## amorphous Ga-Zn oxide (Ga:Zn = 1:5), O atom (bonded to 4 Zn at 1.88 to 2.07 Å), defect-free, quenched sample 7
LAK on r2SCAN geometries results
remark: such values missed their lab check; a learned potential made the glass
¹⁷O quadrupolar coupling constant C_Q: 2.77 MHz

## flat-held layered hexagonal Al0.75Sc0.25N containing As substituents on 2.08% of anion sites, fully relaxed, single Al36Sc12N47As SQS
r2SCAN+rVV10 results
remark: not checked against measurements
energy difference from the wurtzite phase, E − E_wurtzite: 163.3 meV per formula unit